HSE06 hybrid DFT gives Ni$_{13}$Pd$_2$ [#2] a calculated E$_{gap}$ of 0.0 eV.
r2SCAN meta-GGA gives CsRbOsO4 [I-4] (I-4 order with 78% unlike pairs) a calculated E$_{gap}$ of 1.5 eV.
r2SCAN meta-GGA gives CsH$_4$PdRb [#119] a calculated E$_{gap}$ of 2.8 eV.
HSE06 hybrid DFT predicts that BrRb [#160] (using the RbCl cell parameters) has a calculated E$_{gap}$ of 5.6 eV. Experimentally, unstrained BrRb (rocksalt, Fm-3m) has a band gap of 7.4 eV.
HSE06 hybrid DFT predicts that Cu$_2$MnPt [#123] has a calculated E$_{gap}$ of 0.0 eV.
HSE06 hybrid DFT gives Pt2Mo-type Ni$_2$V (+3.6% isotropic strain within the (001) plane) a calculated E$_{gap}$ of 0.0 eV.
DFT-LDA gives Ir$_4$Ni$_2$Pd$_3$ [#71] a calculated E$_{gap}$ of 0.0 eV.
PBE0 gives Cu$_2$In$_2$S$_3$Te [#5] a calculated E$_{gap}$ of 1.8 eV.
HSE06 hybrid DFT predicts that Ba$_2$GeSe$_4$ [#11] (+2% isotropic strain within the (100) plane) has a calculated E$_{gap}$ of 2.5 eV.
DSH gives Br$_6$SnZr [#12] a calculated E$_{gap}$ of 3.3 eV.
HSE06 hybrid DFT gives LuFeGe2 [Cmcm] (-3% biaxial strain in the (001) plane) a calculated E$_{gap}$ of 0.0 eV.
PBEsol+SOC gives Co$_2$Ni$_4$PdPt [#47] (uniaxial [100] strain of -1%) a calculated E$_{gap}$ of 0.0 eV.